Computed values

SrIn4Bi2 in C2/m by DFT (PBEsol) -> mean distance from the Sr site to its 12 nearest neighbours 3.500 Å